Calculated properties

| Formula | Symmetry | Functional | Formation enthalpy [eV per atom] |
|---|---|---|---|
| Cu$_{4}$AuAgSn$_{4}$ | Pm | optB88-vdW | 0.10 |